First-principles data

Within MVS, Fe2 Hf3 Si4 (No. 12) is found to have a density of states within about 0.4 eV of the Fermi level of 0.481 states/eV per atom. Within MS1, a neutral Sb-on-Ti antisite (14-fold site) in Co1 Sb2 Ti6 (No. 189) (vs. pure elements, 27 atoms/cell) (remark: doubtful: it includes the strain energy of another functional's geometry) is found to have a formation energy of 0.54 eV. the (110) Ir2 Ta1 Ti1 surface (No. 123) (d$_{slab}$ = 4.1 Å) was studied in PBEsol, where its surface energy equals 2.78 J/m2. S1 Si1 Sn2 Te3 (No. 8) was studied in r²SCAN, where its electron effective mass equals 0.59 m_e. A P-on-O substitution (site 2 of 3) in Ge1 O8 S2 (No. 12) (1 out of 24) was studied in HSE06+D3(BJ), where its substitution energy equals 4.87 eV. A Ge-on-In substitution in In2 La6 N1 O1 (No. 225) (1 out of 8) was studied in HSE06, where its density of states within about 0.4 eV of the Fermi level equals 0.396 states/eV per atom. wolframite-type FeVO$_4$ was studied in r²SCAN (remark: not the ground state; doubtful), where its electron effective mass equals 1.50 m_e. Within PET-OMAD-S (machine-learned potential), shandite-type Pd$_3$Tl$_2$S$_2$ is found to have a volume of 19.4 Å³/atom. As substituting for Si in Ta2Ni2GeSi (Pmc21) (1 in 4) was studied in optPBE-vdW, where its density of states within about 0.4 eV of the Fermi level equals 0.540 states/eV per atom. Ir1 Nb4 Ru5 (No. 2) was studied in r²SCAN, where its volume equals 15.4 Å³/atom. Within PBEsol, the (001) surface of Ruddlesden-Popper Sr2TiO4 (I4/mmm) (18.8 Å film) is found to have a surface energy of 0.71 J/m2. the (110) Cu2 Ge1 Te4 Tl2 surface (No. 42) (d$_{slab}$ = 16.5 Å) was studied in HSE06, where its ionization potential equals 5.43 eV.